DFT results

Q: What does r²SCAN with semicore states give for an O atom (bonded to 3 In at 2.06 to 2.18 Å) in underdense amorphous InGaZnO<sub>4</sub> of density 4.75 g/cm³ (quenched sample no. 6, free of defects) (remark: such values missed their lab check; a learned potential made the glass)?
A: The ¹⁷O C_Q is 2.96 MHz.